Calculated properties

[RPBE//rev-vdW-DF2] COOH adsorbed on Ir(211) already carrying 12.8 F adatoms per square nanometre, simulation cell of 1.09 nm² in the surface plane (remark: the same calculation in rev-vdW-DF2 missed its lab check on clean surfaces): formation energy referenced to gas-phase H₂O, CH₄ and H₂ = 2.11 eV, change in adsorbate binding energy from the clean surface (positive = weakened, negative = strengthened) = 0.78 eV